Computed values

Interstitial W in monoclinic HfO2 (P21/c) (charge +3, spin 1/2, about C1 symmetry, nucleus: O with 1 W at 2.05 Å and 4 Hf at 2.13 to 2.51 Å, 2.05 Å from the atom with the most spin) was studied in r2SCAN on HSE06 geometries (remark: in a test radical the isotropic part was over 25% off the all-electron value), where its ¹⁷O isotropic hyperfine coupling constant equals -9.36 MHz and its anisotropic ¹⁷O hyperfine coupling constant b (A∥ = a + 2b) equals -5.39 MHz.

a 3-atom Mo cluster on Si(100)-(2×1):Cl with one Cl on each dimer atom (lowest-energy configuration found, surface reaction allowed) was studied in r2SCAN+rVV10 (remark: it reacts with the surface, and a lower structure may well be missing), where its minimum intra-cluster Mo-Mo bond length equals 2.36 angstrom, its shortest adsorbate–Cl(surface) distance equals 2.23 angstrom, its sum of the Hirshfeld spin moments of the cluster atoms equals 0.0 Bohr magnetons and its binding energy of the cluster to the surface, relative to the free cluster in the same frozen geometry (positive if bound) equals 9.60 eV.